Calculated properties

baddeleyite-type hafnia, point defect V_Hf / DFT-r2SCAN (remark: v_Hf(+1) can rearrange into a lower defect; the host may rearrange around v_Hf(+1); a lower state of v_Hf(+1) may be missing; the host may rearrange around v_Hf(0)) / transition level above valence band (+1/0): -0.04 eV
tetragonal magnesium orthotitanate, point defect Mgᵢ / r2SCAN with HSE06 band edges (remark: further charges may be stable) / zero phonon line (hole capture at charge +1): 4.00 eV / relaxation energy (hole capture at charge +1): 1.02 eV / mean phonon energy (hole capture at charge +1): 73 meV / lower bound on the Huang Rhys factor (hole capture at charge +1): 13.9 / classical barrier to nonradiative capture (hole capture at charge +1): 2.17 eV / emission peak if radiative (hole capture at charge +1): 2.98 eV
low quartz (silicon dioxide), Liᵢ–N_O complex / DFT-HSE06 (remark: the host may rearrange around N_O–Li_i(-2); some electrons of N_O–Li_i(-2) may be the host's own; shallow levels aren't counted) / lowest stable charge: -2 e
HfZr3O8 (P1), Hf vacancy / DFT-HSE06 (remark: further charges may be stable) / transition level above valence band (+2/+1): 0.50 eV / transition level below conduction band (+2/+1): 5.05 eV / transition level above valence band (+1/0): 0.96 eV / transition level below conduction band (+1/0): 4.59 eV / transition level above valence band (0/-1): 1.70 eV / transition level below conduction band (0/-1): 3.86 eV